Calculated properties

## homogeneous gas reaction ScCl$_{3}$ + GeH$_{2}$ → Sc(GeH$_{2}$Cl)Cl$_{2}$ (bond insertion)
ωB97X-D3(BJ) results
length of the first reactant's scandium–chlorine bond undergoing reaction: 2.27 Å
Mayer bond index for the Sc-Cl bond that reacts in the first reactant: 1.09
Hirshfeld charge of Sc in the first reactant: 0.70 e